Simulation summary

| Compound | Space group | Case | Functional | Remark | Substitutional energy [eV] |
|---|---|---|---|---|---|
| ordered AlAs0.5Sb0.5 | No. 1 | Si_As center (site 3 of 3), site fraction 1/6 | r2SCAN meta-GGA | doubtful: it includes the strain energy of another functional's geometry | 1.98 |
| Mg2AlIn | P2/m | Sn substituting for Al, 1 in 8 | PET-MAD-S 1.6 (machine-learned potential) | - | -0.31 |
| sinoite (Si2N2O) | - | F_O center, site fraction 1/6 | DFT (PBE) | doubtful: it includes the strain energy of another functional's geometry | 3.61 |
| MgCu2 | Fd-3m | Li substituting for Cu, 1 in 16 | DFT (PBE) | - | 0.20 |
| NbAsO5 | No. 129 | Ge_As center, site fraction 1/4 | r2SCAN meta-GGA | - | 0.84 |
| pyrite-type CdS2 | - | Sb_S center, site fraction 1/16 | DFT (PBEsol) | - | 1.30 |
| IrPdGe | No. 129 | Ga_Ge center, site fraction 1/8 | DFT (PBE) | - | 0.21 |
| MgCu2-type BaPd2 | - | Ag_Pd center, site fraction 1/16 | DFT (PBEsol) | - | 0.66 |